DFT results

Sr₄SnGeO₈ (space group Cmmm) by DFT-r2SCAN → m_e* 0.38 m0
NpSi₂ (space group C2/c), biaxial ε_∥ = +3%, (001) plane by DFT-PBEsol → magnetization M 0.00 Bohr magnetons per atom
NbCu2 (space group Immm) by HISS (remark: doubtful) → mean density of states in a window of roughly ±0.2 eV centred on E_F 0.225 states/eV per atom, average electron speed at the Fermi level 6.659 10⁵ m/s
RbCoS₂ (space group R3̄m) by PET-OMat-S (machine-learned potential) → VRH shear modulus G 33.30 GPa, VRH Young's modulus 84.76 GPa, elastic stiffness constant C11 127.1 GPa, elastic stiffness constant C12 42.80 GPa, elastic stiffness constant C13 30.59 GPa, elastic stiffness constant C33 102.4 GPa
La2Hf2O5Se2 (space group I4/mmm), -1.5% biaxial strain in the (001) plane by DFT-PBEsol → volume 17.8 Å^3/atom
Hf₂PdSb₃ (space group P4̄m2) by DFT-HSE06 → mean density of states in a window of roughly ±0.2 eV centred on E_F 0.292 states/eV per atom
Zr2GaB (space group R-3m) by r²SCAN+rVV10 → volume 17.6 Å^3/atom
Ti₄Mo (space group I4/m), +0.5% axial strain in the [100] direction by PET-OMat-S (machine-learned potential) → strain-induced change in total energy 0.105 meV/atom, axial stress under uniaxial loading (tensile positive) 0.416 GPa